DFT results

When Fe₃GaB (space group C2/m) is calculated with r²SCAN, the d ln μ/d ln V of the magnetic moment μ is 0.66 and the bulk modulus is 163 GPa. We ran r²SCAN on La2Ag3InGa4 (space group P-4m2) and found that its unscreened Drude plasma frequency ħω_p is 4.58 eV, its smallest principal Drude plasma energy ħω_p is 3.53 eV, its energy of the lowest-lying plasmon is 12.47 eV, its localized surface plasmon resonance quality factor −ε1/ε2 at 633 nm is 0.20, its solar absorptance of an opaque sample is 40 % and its fraction of daylight transmitted by a 10-nm-thick film is 27 %. When Na₆MnI₂Br₆ (space group Fm3̄m) is calculated with r2SCAN+U+rVV10, the Mn 3d PDOS per atom integrated over occupied states is 5.2, the normalized first moment of the occupied Mn 3d projected density of states about the VBM is -3.02 eV, the I 5p PDOS per atom integrated over occupied states is 5.7, the normalized first moment of the occupied I 5p projected density of states about the VBM is -1.31 eV, the Br 4p PDOS per atom integrated over occupied states is 5.7 and the normalized first moment of the occupied Br 4p projected density of states about the VBM is -1.55 eV. When Pt₃AuO₆ (space group Cmmm) is calculated with r²SCAN, the lightness in the CIE L*a*b* color space is 66, the a* is 12, the CIELAB yellow-blue coordinate b* is -1 and the C* value in CIELAB color space is 12. We ran r2SCAN+rVV10 shifted to the HSE06 gap on Ag₂TiTe₃ (space group C2/m) and found that its calculated absorption onset relative to the band gap is 0.27 eV, its energy at which direct absorption first reaches 10 per micrometre is 1.06 eV, its α_dir(589 nm) is 33 per μm and its ideal solar conversion efficiency of a 0.5 micron thick PV cell without phonon-assisted absorption is 16.3 %. We ran r²SCAN on Ti₂Ta₂NbC₅ (space group R3m) and found that its bulk modulus B0 is 300 GPa. When SrCa₃Mn₄O₁₂ (space group Pm) is calculated with r2SCAN+U, the minimum manganese–oxygen bond distance d_min is 1.88 Å, the minimum calcium–oxygen bond distance d_min is 2.33 Å and the minimum strontium–oxygen bond distance d_min is 2.44 Å. We ran r²SCAN on Ag2MgZr2F14 (space group C2/m) and found that its mh* along b is 1.8 mₑ and its mh at 5° to [100] is 27 mₑ. We ran r²SCAN on Na₂BiPuO₆ (space group R3) and found that its total magnetic moment per atom is 0.00 Bohr magnetons per atom. When Ca₅Zn₂Sn (space group I4/mcm) is calculated with r²SCAN, the magnetisation μ0M is 0.019 T and the spin polarization at the Fermi level is 22 %. When CaPdGa (space group Pnma) is calculated with r²SCAN, the 450 nm reflectance is 51 %, the 550 nm reflectance is 57 %, the 633 nm reflectance is 65 % and the 650 nm reflectance is 66 %. We ran r²SCAN on PdPt₄Au₄ (space group I4/mmm) and found that its nearest-neighbour spacing d(Pt–Pt) is 2.78 Å and its minimum palladium–gold bond distance d_min is 2.82 Å. We ran r²SCAN on Ca₂AgSn₃ (space group Cm) and found that its average atomic basin volume of calcium from Bader analysis is 15.6 Å^3, its average atomic basin volume of silver from Bader analysis is 26.8 Å^3 and its average atomic basin volume of tin from Bader analysis is 33.6 Å^3. When Ce₂O(CN₂)₂ (space group C2/c) is calculated with r²SCAN, the enthalpy of formation is -1.42 eV per atom. When V₆ZnAl (space group Amm2) is calculated with r²SCAN, the elastic constant C11 is 260 GPa, the elastic constant C12 is 123 GPa, the elastic constant C13 is 42.1 GPa, the elastic constant C22 is 170 GPa, the elastic constant C23 is 99.8 GPa and the elastic constant C33 is 269 GPa. When WCo₅ (space group P6̄2m) is calculated with r²SCAN, the average QTAIM charge of W is 0.63 e and the average QTAIM charge of Co is -0.13 e.